{"formula": "unsupported 6-cation-layer (001) slab cleaved from ferroelectric o-Hf0.5Zr0.5O2 (Pca21)", "case": "polar axis c, Hf and Zr in alternate planes, 1×2 cell, with 2 × (OH⁻ added on the positive face and H⁺ added on the negative face), doped with 1 Ta for Hf and 1 N for O per 53 Å² cell, dopants in the outermost cation layer at the polarization's positive face", "xc": "PBEsol on r2SCAN+rVV10 geometries", "remark": "not checked against measurements; includes a lasting rearrangement of the host", "E_sol relative to monoclinic TaON (taken up) and monoclinic HfO2 (given off) [eV per Ta]": -0.748}